Task: estimate the linear response in r2SCAN result for Ti2CuSi2 (C2/m).
Answer: electron-phonon coupling constant 0.29

Q: What does DFT (r2SCAN) give for the (012) Pd4GeSb surface (Pnma)?
A: The surface energy per unit area is 1.0 J m⁻².

Task: estimate the HSE06, with r2SCAN's spin-orbit correction result for CdSbS2Cl (Pnma).
Answer: calculated bandgap of the photodiode absorber 2.38 eV

Q: What does hybrid DFT (HSE06) give for Y2CTe (P63/mmc)?
A: The phonon mean free path at 50% cumulative lattice thermal conductivity at 300 K (BTE, HSE06) is 16.0 nm and the relative contribution of four-phonon processes to the scattering of heat-carrying modes at 300 K, from the Boltzmann transport equation with HSE06 is 6.7 %.

Task: estimate the a photodiode's simulation (drift-diffusion, with HSE06's gap and AMSET on r2SCAN's bands) result for hafnon (hafnium silicate) (wavelength: 150, thickness: 2000, diameter: 80, bias: 5, gap: HSE06, bands: semilocal).
Answer: PD bandwidth 0.97 GHz, photodiode quantum efficiency (QE) at 150 nm 100 %, bandwidth-efficiency product (BEP) 0.97 GHz and J_sat 117.7 A/cm²

Task: estimate the hybrid DFT (HSE06) result for KTbPdO3 (C2/m).
Answer: density ρ 6.53 g/cm^3 and energy above the convex hull of competing phases -9 meV/atom

Task: estimate the Boltzmann equation in r2SCAN result for Zn3BeS4 (I-42m) (temperature: 300, grain: 20).
Answer: directionally averaged lattice thermal conductivity κ_L at 300 K from the r2SCAN phonon BTE 18.81 W/(m·K), smallest principal value of the lattice thermal conductivity tensor at 300 K from the Boltzmann transport equation with r²SCAN 18.43 W/(m·K), anisotropy factor κ_lat(max)/κ_lat(min) at T = 300 K from the BTE with the r2SCAN meta-GGA 1.06, mean relative phonon linewidth at 300 K (BTE, r2SCAN) 0.75 %, proportion of κ_L due to wave-like phonon tunnelling at 300 K (Boltzmann equation, r2SCAN) 0.55 % and r2SCAN orientationally averaged lattice thermal conductivity κ_lat for 20 nm grains at 300 K 2.91 W/(m·K)

Q: What does DFT (r2SCAN) give for ErNiSn (Pnma)?
A: The E_p,mid/E_p,max of the three principal plasma energies is 0.76, the fraction of incident solar radiation absorbed by a flat surface is 50 %, the visible light transmittance of a film 10 nm thick is 33 %, the −ε_1/ε_2 at 250 nm is 0.058, the R(250 nm) is 42 % and the absolute reflectance anisotropy between polarizations at 250 nm is 3 points.

Q: What does DFT (r2SCAN) give for SrSi6N8 (Imm2)?
A: The ΔH_f is -1.3 eV per atom.

Q: What does DFT (r2SCAN) give for MnFe4Ga (P-1)?
A: The shear elastic modulus is 66 GPa and the modulus of elasticity is 171 GPa.

Q: What does DFT (r2SCAN) give for the (10-3) Hg4In3 surface (P-1)?
A: The surface energy per unit area is 0.3 J m⁻².

Task: estimate the r2SCAN with independent particles and HSE06's gap, where absorption reaches 1 per μm result for rutile SnO2 (P42/mnm) (remark: 0.78 eV above the gap).
Answer: optical absorption edge taken at α = 1 μm⁻¹ 3.63 eV